First-principles data

ωB97M-V//ωB97X-D3(BJ) gives the gas-phase dissociation Se(tBu)Cl⁺ → SeCl + tBu⁺ (remark: not checked against measurements) a ΔE_diss(0 K) of 0.73 eV. ωB97M-V//ωB97X-D3(BJ) predicts that the OH⁻ + ScO fragmentation channel of gas-phase ScO(OH)⁻ (remark: not checked against measurements) has a ΔE_diss(0 K) of 3.97 eV. ωB97M-V//ωB97X-D3(BJ) gives the gas-phase dissociation C2HF5⁺ → C2F5 + H⁺ (parent molecule: pentafluoroethane) (remark: not checked against measurements) a ΔE_diss(0 K) of 5.94 eV. ωB97M-V//ωB97X-D3(BJ) gives anion dissociation (HfH3Cl⁻ → HfH2Cl + H⁻, gas phase) (remark: not checked against measurements) a ΔE_diss(0 K) of 3.30 eV. ωB97M-V//ωB97X-D3(BJ) predicts that the gas-phase dissociation Sn(nBu)Cl3⁺ → Sn(nBu)Cl2 + Cl⁺ (remark: not checked against measurements) has a ΔE_diss(0 K) of 7.03 eV. ωB97M-V//ωB97X-D3(BJ) gives the gas-phase dissociation SnH3(OSiMe3)⁻ → SnH2(OSiMe3) + H⁻ (remark: not checked against measurements) a ΔE_diss(0 K) of 2.52 eV. ωB97M-V//ωB97X-D3(BJ) predicts that the gas-phase dissociation SiH2F2⁻ → SiH2F + F⁻ (remark: not checked against measurements; the ion is at best metastable) has a ΔE_diss(0 K) of 2.66 eV. ωB97M-V//ωB97X-D3(BJ) gives the gas-phase dissociation SnMe2F2⁺ → SnMeF2⁺ + CH3 (remark: not checked against measurements) a ΔE_diss(0 K) of 1.14 eV. ωB97M-V//ωB97X-D3(BJ) predicts that anion dissociation (HfHF2⁻ → HfHF + F⁻, gas phase) (remark: not checked against measurements; spin-contaminated) has a ΔE_diss(0 K) of 4.48 eV. ωB97M-V//ωB97X-D3(BJ) predicts that cleavage of free HNiPr2⁺ into NiPr2 and H with the charge retained on the H fragment (parent molecule: diisopropylamine) (remark: not checked against measurements) has a ΔE_diss(0 K) of 9.68 eV. ωB97M-V//ωB97X-D3(BJ) gives the gas-phase dissociation InMe(nBu)⁻ → In(nBu) + CH3⁻ (remark: not checked against measurements) a ΔE_diss(0 K) of 2.40 eV. ωB97M-V//ωB97X-D3(BJ) gives the gas-phase dissociation Si(OMe)3(OAc)⁻ → Si(OMe)3⁻ + OAc (remark: not checked against measurements; the ion is at best metastable) a ΔE_diss(0 K) of 3.58 eV. ωB97M-V//ωB97X-D3(BJ) predicts that the gas-phase dissociation LaHEt2⁺ (rearranged) → LaEt2 + H⁺ (remark: not checked against measurements) has a ΔE_diss(0 K) of 9.65 eV. ωB97M-V//ωB97X-D3(BJ) predicts that the gas-phase dissociation tBuI⁻ (in loosely held pieces) → tBu + I⁻ (parent molecule: tert-butyl iodide) (remark: not checked against measurements) has a ΔE_diss(0 K) of 0.21 eV. ωB97M-V//ωB97X-D3(BJ) gives cleavage of free SiF2(OH)2⁺ into SiF2(OH) and OH with the charge remaining on SiF2(OH) (remark: not checked against measurements) a ΔE_diss(0 K) of 2.10 eV. ωB97M-V//ωB97X-D3(BJ) gives the gas-phase dissociation Si(NMe2)3⁺ → Si(NMe2)2 + NMe2⁺ (remark: not checked against measurements; a ground state's spin is unsure; the ion is taken intact, though it has a lower isomer) a ΔE_diss(0 K) of 5.92 eV. ωB97M-V//ωB97X-D3(BJ) gives the gas-phase dissociation NbH⁺ → Nb⁺ + H (remark: not checked against measurements; an atom's spin-orbit lowering may be too small) a ΔE_diss(0 K) of 2.33 eV. ωB97M-V//ωB97X-D3(BJ) predicts that the gas-phase dissociation SiCl3(NEtMe)⁻ → SiCl3 + NEtMe⁻ (remark: not checked against measurements) has a ΔE_diss(0 K) of 3.82 eV. ωB97M-V//ωB97X-D3(BJ) gives the gas-phase dissociation P(tBu)Cl2⁻ → PCl2⁻ + tBu (remark: not checked against measurements) a ΔE_diss(0 K) of 1.88 eV. ωB97M-V//ωB97X-D3(BJ) gives the gas-phase dissociation TiF4(OH2)⁺ (in loosely held pieces) → TiF3(OH2)⁺ + F (remark: not checked against measurements; DFT may falsely share the charge between the ion's pieces) a ΔE_diss(0 K) of 1.13 eV. ωB97M-V//ωB97X-D3(BJ) gives the gas-phase dissociation MoCp(OH)2⁻ → MoCp(OH)⁻ + OH (remark: not checked against measurements) a ΔE_diss(0 K) of 4.23 eV. ωB97M-V//ωB97X-D3(BJ) gives the gas-phase dissociation ZnEt(SH)⁻ → Zn(SH) + C2H5⁻ (remark: not checked against measurements) a ΔE_diss(0 K) of 3.19 eV. ωB97M-V//ωB97X-D3(BJ) predicts that the gas-phase dissociation SrBr2⁻ → SrBr + Br⁻ (remark: not checked against measurements) has a ΔE_diss(0 K) of 2.16 eV. ωB97M-V//ωB97X-D3(BJ) gives the NH2⁻ + AsH fragmentation channel of gas-phase AsH(NH2)⁻ (remark: not checked against measurements) a ΔE_diss(0 K) of 2.86 eV.